DFT results

[optB88-vdW//rev-vdW-DF2] AlH2(CH3)(ads) on Ni2Al3(10-11) with Al termination (remark: the same calculation in rev-vdW-DF2 missed its lab check on binding energies): harmonic free energy of adsorption at 10 Pa and 200 °C = -1.00 eV, harmonic free energy of adsorption at 10 Pa and 300 °C = -0.74 eV, harmonic free energy of adsorption at 10 Pa and 400 °C = -0.49 eV
[optB88-vdW//rev-vdW-DF2] AlH2(Me-amd) adsorbed on Al/Ru-terminated RuAl(110), Me-amd: N,N'-dimethylacetamidinate (remark: the same calculation in rev-vdW-DF2 missed its lab check on binding energies): harmonic free energy of adsorption at 10 Pa and 200 °C = -2.50 eV, harmonic free energy of adsorption at 10 Pa and 300 °C = -2.24 eV, harmonic free energy of adsorption at 10 Pa and 400 °C = -1.98 eV
[RPBE//rev-vdW-DF2] Al(CH3CH(CH2)CH3)Cl2 adsorbed on Al/Cu-terminated η2-CuAl(001) (axes b < c < a) (remark: the same calculation in rev-vdW-DF2 missed its lab check on binding energies): harmonic free energy of adsorption at 10 Pa and 200 °C = 0.28 eV, harmonic free energy of adsorption at 10 Pa and 300 °C = 0.56 eV, harmonic free energy of adsorption at 10 Pa and 400 °C = 0.84 eV